Calculated properties

Q: What does B3LYP-D4/C-PCM give for the second TS of F⁻-induced Ti–O bond scission in aqueous Ti(OH)3-OTi(OH)3 (a molecular model of TiO2) (2 further explicit waters, etchant at 1 mol/L, a path on which the metal first binds the new group; at this point: Ti-O breaks)?
A: The Ti-O distance (bond to the leaving group) is 2.873 Å and the magnitude of the imaginary frequency is 109 cm-1.

Task: estimate the r2SCAN meta-GGA result for a Ga atom (with a share of the trapped electrons; neighbours O at 1.87, 1.89 and 1.89 Å; nearest metal Ga at 2.41 Å; 3.21 Å from the defect) at interstitial H (charge -1; as a hydroxyl; nearest metals Ga at 2.4 Å, Ga at 2.6 Å, Ga at 2.6 Å, Ga at 2.7 Å and Ga at 2.8 Å) in Ga2O3 (amorphous) (remark: a learned potential made the glass; metals trap two of the electrons; includes a lasting rearrangement of the glass).
Answer: gain of s electrons in the atom's sphere (relative to the same atom without the defect) 0.09

Q: What does LAK on r²SCAN geometries give for an O atom (bonded to 3 Ga; 3.34 Å from the defect) at interstitial H (charge -1; as H on metal; nearest metals Ga at 1.7 Å, Zn at 1.9 Å, Ga at 2.5 Å, Ga at 2.6 Å and Ga at 3.2 Å) in amorphous multicomponent oxide with In, Ga and Zn cations in a mole ratio of 1:4:1 (remark: such values missed their lab check; a learned potential made the glass; usually not the lowest form at this charge)?
A: The quadrupole coupling C_Q of ¹⁷O is 6.15 MHz.

Q: What does HSE06 hybrid DFT give for O interstitial near the Si(001) interface with SiO2 (7.0 Å into the Si from interface 1, bonded to 2 Si at charge 0) (remark: one site in one model)?
A: The net spin moment (charge state 0) is 0.00 μB, the length of the O atom's shortest bond, to Si (charge state 0) is 1.616 Å and the intrinsic atomic orbital (IAO) charge of the O atom (charge state 0) is -0.92 e.

Q: What does ωB97M-V/C-PCM//B3LYP-D4 give for Si-C scission of Si(OH)3-C2H5 by HF2⁻ in water, modelling a low-k film before or after plasma exposure (dissociative alternative pathway (not the lowest found), 3 added explicit waters, etchant concentration 1 M) (remark: this method missed its lab check; rough, as a constrained structure stands in for a saddle)?
A: The Gibbs energy barrier at 25 °C (largest rise from the reactants or any minimum reached first) is 191.9 kJ/mol.

Task: estimate the rev-vdW-DF2 on r²SCAN+rVV10 geometries result for one Cs atom on unsupported 1T-PtSe2 monolayer with one missing Pt atom (remark: the same calculation in r2SCAN+rVV10 missed its lab check; a much deeper state that heals the lattice may be missing).
Answer: binding energy (at its deepest site, against the free atom, positive if bound) 2.82 eV and energy relative to an adatom on the pristine sheet (at its deepest site) -0.87 eV

Task: estimate the HSE06 ΔSCF on r²SCAN+rVV10 geometries result for a C atom (bonded to 3 H and C; one of 4 alike) of intact adsorbed Zr(NEtMe)4 on bare α-Al2O3(0001) (coverage 0.73 per nm²) (remark: not checked against measurements).
Answer: core-level C 1s binding-energy shift (relative to C bonded to 3 H and C in gaseous Zr(NEtMe)4) -0.19 eV

Q: What does HSE06 hybrid DFT give for the vacancy–W complex (V_{O}–W_{Hf}) in monoclinic hafnium oxide in P21/c, #14 (charge -1, spin 3/2, on the O site with 3 Hf at a mean 2.08 Å, about C1 symmetry, nucleus: O with 3 Hf at 2.08 to 2.14 Å, 2.82 Å from the atom with the most spin)?
A: The principal ¹⁷O hyperfine value (smallest in size) is -4.71 MHz, the principal ¹⁷O hyperfine value (middle in size) is -4.72 MHz, the principal ¹⁷O hyperfine value (largest in size) is -7.72 MHz and the core-polarization part of the isotropic ¹⁷O hyperfine coupling is 0.54 MHz.

Q: What does LAK on r²SCAN geometries give for an O atom (bonded to 2 Ga and 1 Zn at 1.83 to 1.97 Å) in amorphous ternary oxide containing gallium and zinc in a mole ratio of 1 to 1 (pristine, quenched model 7) (remark: such values missed their lab check; a learned potential made the glass)?
A: The quadrupole coupling C_Q of ¹⁷O is 5.45 MHz.

Task: estimate the RPBE on r²SCAN geometries result for Ge_{i} migration in niobium nitride Nb4N3 in I4/mmm, #139 (remark: not checked against measurements; a lower path may be missing).
Answer: migration barrier (within the (001) plane) 3.74 eV, upper bound on the migration barrier (in all three dimensions) 5.33 eV and solution energy at the highest saddle (against bulk Ge) 7.35 eV

Task: estimate the r2SCAN meta-GGA result for an O atom (bonded to 3 In and 1 Ga; 3.54 Å from the defect) at an O vacancy (charge +2; the missing O was bonded to 2 In and 2 Ga; nearest metals Ga at 2.3 Å, Ga at 2.3 Å, In at 2.4 Å, In at 2.4 Å and In at 3.6 Å) in amorphous ternary oxide containing indium and gallium in a mole ratio of 2 to 1 (remark: such values missed their lab check; a learned potential made the glass).
Answer: quadrupole coupling C_Q of ¹⁷O 2.41 MHz and field-gradient asymmetry η 0.60

Task: estimate the harmonic transition-state theory on optB88-vdW//rev-vdW-DF2 result for the elementary step CH3CCH* → CH3CC* + H* on NiAl(110) (Al/Ni termination, Al(CH3) precoverage 5.3 nm⁻²) (lateral cell area: 0.94 nm²) (remark: the same calculation in rev-vdW-DF2 missed its lab check on clean surfaces' barriers; the layer rearranges into a higher form than its reference, and a lower one may exist; any barrier to entering the layer is left out).
Answer: log10 of the reaction probability per collision from the gas (300 °C, if the layer doesn't block it) -3.2